DFT results

| Formula | Theory | Remark | Harmonic free energy of adsorption at 10 Pa (200 °C) [eV] | Harmonic free energy of adsorption at 10 Pa (300 °C) [eV] | Harmonic free energy of adsorption at 10 Pa (400 °C) [eV] |
|---|---|---|---|---|---|
| Al(CH3)2F adsorbed on Al-terminated D023-ZrAl3(110) | RPBE//rev-vdW-DF2 | the same calculation in rev-vdW-DF2 missed its lab check on binding energies; some starts fell apart, so it may be short-lived | 0.62 | 0.90 | 1.18 |
| Al(C2H5)2Cl adsorbed on Al-terminated NiAl(100) | rev-vdW-DF2 | this method missed its lab check on binding energies; some starts fell apart, so it may be short-lived | -0.73 | -0.46 | -0.19 |
| SiBr3Cl–ScSi(010) adsorption system (scandium/silicon surface termination, Miller indices in the c < a < b setting) | rev-vdW-DF2 | this method missed its lab check on binding energies | -2.00 | -1.76 | -1.52 |
| Al(EtCp)Cl2 adsorbed on Al/Ru-terminated RuAl(110) | optB88-vdW//rev-vdW-DF2 | the same calculation in rev-vdW-DF2 missed its lab check on binding energies; an adsorbate's ring lies on the surface, and has nearly left its metal | -1.86 | -1.54 | -1.23 |